| compound | case | functional | result |
|---|---|---|---|
| third transition state for Si–N bond cleavage by aqueous HF₂⁻ in the silicon nitride cluster model Si(NH₂)₂F-NHSiH₃ | 4 further explicit waters, etchant at 1 mol/L, associative path; at this point: Si-F forms | ωB97M-V/SMD//B3LYP-D4 | Wiberg bond index of the Si–N bond to the leaving group 0.69; intrinsic atomic orbital partial charge on the central silicon atom 1.83 e; IAO charge on the leaving N -1.20 e; Wiberg bond order (WBO) of the forming silicon–fluorine bond 0.18 |
| first transition state for H₃PO₄-assisted hydrolysis of the Si–N bond in the silicon nitride cluster model Si(NHSiH₃)F₂-NHSiH₃ in aqueous solution | 3 further explicit waters, etchant at 1 mol/L, associative path; at this point: Si-O forms | ωB97M-V/SMD//B3LYP-D4 | Wiberg bond index of the Si–N bond to the leaving group 0.79; intrinsic atomic orbital partial charge on the central silicon atom 1.91 e; IAO charge on the leaving N -1.18 e; Wiberg bond order (WBO) of the forming silicon–oxygen bond 0.16 |
| the first intermediate in the aqueous cleavage of the Si-N bond of Si(NH2)3-NHSi(OH)3 (a cluster model of silicon nitride) by F⁻ | 3 further explicit waters, etchant at 1 mol/L, associative path; at this point: adduct | ωB97M-V/SMD//B3LYP-D4 | Wiberg bond index of the Si–N bond to the leaving group 0.69; intrinsic atomic orbital partial charge on the central silicon atom 1.73 e; IAO charge on the leaving N -1.20 e; Si–F Wiberg index for the newly created bond 0.40 |
| fourth transition state in the aqueous cleavage of the Si-N bond of Si(NH2)2F-NHSiH3 (a cluster model of silicon nitride) by H3PO4 | 2 further explicit waters, etchant at 1 mol/L, associative path; at this point: H transfer | ωB97M-V/SMD//B3LYP-D4 | Wiberg bond index of the Si–N bond to the leaving group 0.69; intrinsic atomic orbital partial charge on the central silicon atom 1.79 e; IAO charge on the leaving N -1.19 e |
| first transition state (TS1) for breaking the Si-N bond of the Si3N4 model cluster Si(OH)₃-NH₂ with H₃PO₄ in water | 4 further explicit waters, etchant at 1 mol/L, associative path; at this point: Si-O forms | ωB97M-V/SMD//B3LYP-D4 | Wiberg bond index of the Si–N bond to the leaving group 0.54; intrinsic atomic orbital partial charge on the central silicon atom 1.92 e; IAO charge on the leaving N -0.78 e; Wiberg bond order (WBO) of the forming silicon–oxygen bond 0.07 |
| the third transition state in the aqueous cleavage of the Si-N bond of Si(OH)3-NH2 (a cluster model of silicon nitride) by NH2OH (by its O) | 3 further explicit waters, etchant at 1 mol/L, associative path; at this point: Si-N breaks | ωB97M-V/SMD//B3LYP-D4 | Wiberg bond index of the Si–N bond to the leaving group 0.15; intrinsic atomic orbital partial charge on the central silicon atom 1.90 e; IAO charge on the leaving N -0.82 e |
| third transition state in the aqueous cleavage of the Si-N bond of Si(OSiH3)2(NH2)-NHSiH3 (a cluster model of silicon oxynitride) by F⁻ | 3 further explicit waters, etchant at 1 mol/L, associative path; at this point: Si-O forms and H transfer | ωB97M-V/SMD//B3LYP-D4 | Wiberg bond index of the Si–N bond to the leaving group 0.72; intrinsic atomic orbital partial charge on the central silicon atom 1.82 e; IAO charge on the leaving N -1.17 e; Wiberg bond order (WBO) of the forming silicon–oxygen bond 0.12 |
| the second transition state in the aqueous cleavage of the Si-N bond of Si(NH2)3-NHSiH3 (a cluster model of silicon nitride) by HO2⁻ (keeping its O-O bond) | 3 further explicit waters, etchant at 1 mol/L, associative path; at this point: H transfer | ωB97M-V/SMD//B3LYP-D4 | Wiberg bond index of the Si–N bond to the leaving group 0.44; intrinsic atomic orbital partial charge on the central silicon atom 1.68 e; IAO charge on the leaving N -1.06 e |
| the second transition state in the aqueous cleavage of the Si-N bond of Si(OH)3-NH2 (a cluster model of silicon nitride) by OH⁻ | 3 further explicit waters, etchant at 1 mol/L, associative path; at this point: H transfer | ωB97M-V/SMD//B3LYP-D4 | Wiberg bond index of the Si–N bond to the leaving group 0.55; intrinsic atomic orbital partial charge on the central silicon atom 1.84 e; IAO charge on the leaving N -0.91 e |
| third transition state in the aqueous cleavage of the Si-N bond of Si(NH2)2F-NHSiH3 (a cluster model of silicon nitride) by water (helped by F⁻) | 3 further explicit waters, etchant at 1 mol/L, associative path; at this point: 2 H transfers | ωB97M-V/SMD//B3LYP-D4 | Wiberg bond index of the Si–N bond to the leaving group 0.50; intrinsic atomic orbital partial charge on the central silicon atom 1.81 e; IAO charge on the leaving N -1.01 e |
| third intermediate in the aqueous cleavage of the Si-N bond of Si(OH)3-NH2 (a cluster model of silicon nitride) by OH⁻ | 4 further explicit waters, etchant at 1 mol/L, associative path; at this point: adduct | ωB97M-V/SMD//B3LYP-D4 | Wiberg bond index of the Si–N bond to the leaving group 0.35; intrinsic atomic orbital partial charge on the central silicon atom 1.82 e; IAO charge on the leaving N -0.76 e |
| second transition state in the aqueous cleavage of the Si-N bond of Si(OH)3-N(SiH3)2 (a cluster model of silicon nitride) by HF with H3O⁺ | 3 further explicit waters, etchant at 1 mol/L, its parts already together, associative path; at this point: Si-N breaks | ωB97M-V/SMD//B3LYP-D4 | Wiberg bond index of the Si–N bond to the leaving group 0.20; intrinsic atomic orbital partial charge on the central silicon atom 1.95 e; IAO charge on the leaving N -1.14 e |
| first transition state (TS1) for breaking the Si-N bond of the Si3N4 model cluster Si(NHSiH₃)(NH₂)₂-NH₂ with HF in water | 3 further explicit waters, etchant at 1 mol/L, associative path; at this point: Si-F forms | ωB97M-V/SMD//B3LYP-D4 | Wiberg bond index of the Si–N bond to the leaving group 0.51; intrinsic atomic orbital partial charge on the central silicon atom 1.75 e; IAO charge on the leaving N -0.77 e; Wiberg bond order (WBO) of the forming silicon–fluorine bond 0.14 |
| third transition state in the aqueous cleavage of the Si-N bond of Si(NH2)2-NH in the ring Si(NH2)2NH(SiH2NH)2 (a cluster model of silicon nitride) by HF | 3 further explicit waters, etchant at 1 mol/L, associative path; at this point: H transfer | ωB97M-V/SMD//B3LYP-D4 | Wiberg bond index of the Si–N bond to the leaving group 0.76; intrinsic atomic orbital partial charge on the central silicon atom 1.77 e; IAO charge on the leaving N -1.19 e |
| the fourth transition state in the aqueous cleavage of the Si-N bond of Si(NH2)2F-NHSiH3 (a cluster model of silicon nitride) by acid hydrolysis with H3O⁺ | 2 further explicit waters, etchant at 1 mol/L, associative path; at this point: 2 H transfers | ωB97M-V/SMD//B3LYP-D4 | Wiberg bond index of the Si–N bond to the leaving group 0.59; intrinsic atomic orbital partial charge on the central silicon atom 1.80 e; IAO charge on the leaving N -1.12 e |
| the first intermediate in the aqueous cleavage of the Si-N bond of Si(OH)3-NHBH2 (a cluster model of SiBN) by HF with H3O⁺ | 3 further explicit waters, etchant at 1 mol/L, its parts already together, associative path; at this point: adduct | ωB97M-V/SMD//B3LYP-D4 | Wiberg bond index of the Si–N bond to the leaving group 0.68; intrinsic atomic orbital partial charge on the central silicon atom 1.91 e; IAO charge on the leaving N -0.96 e; Si–F Wiberg index for the newly created bond 0.53 |
| fourth intermediate in the aqueous cleavage of the Si-N bond of Si(NH2)2-NH in the ring Si(NH2)2NH(SiH2NH)2 (a cluster model of silicon nitride) by HF with H3O⁺ | 3 further explicit waters, etchant at 1 mol/L, its parts already together, associative path; at this point: adduct | ωB97M-V/SMD//B3LYP-D4 | Wiberg bond index of the Si–N bond to the leaving group 0.46; intrinsic atomic orbital partial charge on the central silicon atom 1.77 e; IAO charge on the leaving N -0.94 e |
| aqueous Si(OH)3-NHSi(OH)3 | before any attack on the bond shown by the dash | ωB97M-V/SMD//B3LYP-D4 | Wiberg bond index of the Si–N bond to the leaving group 0.77; intrinsic atomic orbital partial charge on the central silicon atom 1.92 e; IAO charge on the leaving N -1.23 e; HOMO level -10.229 eV; lowest virtual orbital energy ε_L (possibly a diffuse state) 0.480 eV |
| fifth transition state in the aqueous cleavage of the Si-N bond of Si(NHSiH3)(NH2)2-NH2 (a cluster model of silicon nitride) by HF with H3O⁺ | 3 further explicit waters, etchant at 1 mol/L, its parts already together, associative path; at this point: Si-N breaks | ωB97M-V/SMD//B3LYP-D4 | Wiberg bond index of the Si–N bond to the leaving group 0.07; intrinsic atomic orbital partial charge on the central silicon atom 1.85 e; IAO charge on the leaving N -0.86 e |
| second transition state in the aqueous cleavage of the Si-N bond of Si(OH)3-N(SiH3)2 (a cluster model of silicon nitride) by NH2OH (by its O) | 3 further explicit waters, etchant at 1 mol/L, associative path; at this point: H transfer | ωB97M-V/SMD//B3LYP-D4 | Wiberg bond index of the Si–N bond to the leaving group 0.46; intrinsic atomic orbital partial charge on the central silicon atom 1.82 e; IAO charge on the leaving N -1.22 e |
| the fifth transition state in the aqueous cleavage of the Si-N bond of Si(NH2)2F-NHSiH3 (a cluster model of silicon nitride) by HF with HCl | 3 further explicit waters, etchant at 1 mol/L, its parts already together, associative path; at this point: Si-N breaks | ωB97M-V/SMD//B3LYP-D4 | Wiberg bond index of the Si–N bond to the leaving group 0.06; intrinsic atomic orbital partial charge on the central silicon atom 1.94 e; IAO charge on the leaving N -1.03 e |
| first transition state in the aqueous cleavage of the Si-N bond of SiF3-N(SiH3)2 (a cluster model of silicon nitride) by water (helped by H2PO4⁻) | 3 further explicit waters, etchant at 1 mol/L, associative path; at this point: Si-O forms and H transfer | ωB97M-V/SMD//B3LYP-D4 | Wiberg bond index of the Si–N bond to the leaving group 0.80; intrinsic atomic orbital partial charge on the central silicon atom 2.01 e; IAO charge on the leaving N -1.35 e; Wiberg bond order (WBO) of the forming silicon–oxygen bond 0.19 |
| fourth transition state in the aqueous cleavage of the Si-N bond of Si(NH2)3-NH2 (a cluster model of silicon nitride) by HF with H3O⁺ | 3 further explicit waters, etchant at 1 mol/L, its parts already together, associative path; at this point: Si-F forms | ωB97M-V/SMD//B3LYP-D4 | Wiberg bond index of the Si–N bond to the leaving group 0.82; intrinsic atomic orbital partial charge on the central silicon atom 1.76 e; IAO charge on the leaving N -1.06 e; Wiberg bond order (WBO) of the forming silicon–fluorine bond 0.14 |
| first transition state for NH₃-assisted hydrolysis of the Si–N bond in the silicon nitride cluster model Si(NH₂)₃-N(SiH₃)₂ in aqueous solution | 3 further explicit waters, etchant at 1 mol/L, associative path; at this point: Si-O forms and H transfer | ωB97M-V/SMD//B3LYP-D4 | Wiberg bond index of the Si–N bond to the leaving group 0.67; intrinsic atomic orbital partial charge on the central silicon atom 1.69 e; IAO charge on the leaving N -1.32 e; Wiberg bond order (WBO) of the forming silicon–oxygen bond 0.34 |